First-principles data

1T-RhTe2 (P-3m1), (10-10) surface, 16.9 Å film; GGA-PBE; work function: 4.57 eV
C54 TiGe2 (Fddd), (001) surface, 13.1 Å film; GGA-PBEsol; work function: 4.13 eV
Ge2SiC (Cm); optB88-vdW; density of electronic states g(E) within roughly 0.4 eV on either side of the Fermi level: 0.065 states/eV per atom
Ni3Sn (Pmmn), (100) surface, 6.4 Å film; GGA-PBE (remark: doubtful); density of electronic states g(E) within roughly 0.2 eV on either side of the Fermi level: 1.210 states/eV per atom
tetragonal ThCu2Si2 (P4/nmm), (100) face, 6.1-Å-thick slab; r²SCAN; theoretical E_gap: 0.00 eV
rhombohedral MgScGaO4 (R3m); r²SCAN0; theoretical E_gap: 6.29 eV
alpha-MgH2 (P42/mnm), (100) face, 6.7-Å-thick slab; HSE06; theoretical minimum direct band gap: 4.566 eV
In4Al2As3Sb3 (P1); PBEsol+D3(BJ); theoretical ε(lowest unoccupied) − ε(highest occupied): 0.020 eV
Sb2Se3, Ge substituting for Sb (6-fold site) in a sheet, 12.5% Ge; PW91; work function: 5.05 eV
fluorite-type LaH2, (110) face, 7.9-Å-thick slab; GGA-PBEsol; height difference between the highest and lowest nuclei in the film: 5.852 Å; minimum interatomic distance: 2.273 Å
rhombohedral ScCl3 (R-3), neutral Cl vacancy, +1.5% biaxial strain in the (0001) plane, 32-atom supercell; PBE+D3(BJ); total spin moment per cell: 1 Bohr magnetons; maximum site-projected spin moment: 0.138 Bohr magnetons
tetragonal EuY2Se4 (I-42d), Ca atom occupying an Y lattice site, sublattice concentration 1/8; GGA-PBE; a-axis lattice constant: 8.861 Å; length of lattice vector c: 8.799 Å; mean distance between the dopant and its 8 nearest neighbours: 3.101 Å; ΔV/V (per-atom volumes): 0.389 %